PBE run on trigonal GaAl3As2Sb2 (No. 156) finished: ΔHf = -0.3 eV atom⁻¹
vdW-DF-cx run on rhombohedral InAlO3 (No. 155) (remark: doubtful: it includes the strain energy of another functional's geometry) finished: ΔHf = -2.3 eV atom⁻¹
LDA run on hexagonal ordered TiSi0.5Ge0.5 (No. 187) finished: ΔHf = -0.4 eV atom⁻¹
PBE+U run on orthorhombic Eu2PbBi2 (No. 72) finished: ΔHf = -0.5 eV atom⁻¹
PBE run on tetragonal HfW (No. 123) (remark: doubtful: it includes the strain energy of another functional's geometry) finished: ΔHf = 0.4 eV atom⁻¹
SevenNet-0 (machine-learned potential) run on orthorhombic Fe2Co3Pt (No. 65) finished: ΔHf = 0.0 eV atom⁻¹
PBE run on orthorhombic Ba3B2As4 (No. 19) (remark: doubtful: it includes the strain energy of another functional's geometry) finished: ΔHf = -0.6 eV atom⁻¹
PBEsol run on Fe13Mn3 (P4/mmm) finished: ΔHf = 0.0 eV atom⁻¹
optB88-vdW run on GeSiO4 (C2221) (remark: doubtful: it includes the strain energy of another functional's geometry) finished: ΔHf = -2.2 eV atom⁻¹
PBEsol run on HfZr2MoB8 (Pmmm) finished: ΔHf = -0.9 eV atom⁻¹
PBEsol run on monoclinic SnSi5Ge6 (No. 5) finished: ΔHf = 0.0 eV atom⁻¹
PBE+U run on olivine-type cobalt(III) phosphate finished: ΔHf = -2.1 eV atom⁻¹